Simulation summary

1. initially adsorbate-free p(2×2) asymmetric-dimer Si(100) slab with F added at an areal density of 13.5 nm⁻², one impact of a neutral 25 eV H atom, normal incidence, impact parameter 0.72 Å to F (1.0 Å above the top) and 1.81 Å to Si (0.2 Å below the top), slab at 0 K, at the instant of peak force on the projectile: r2SCAN molecular dynamics (remark: the slab is thin for this impact; one trajectory, not a mean) projectile depth d below the host's uppermost atom (d < 0 above it) 4.37 Å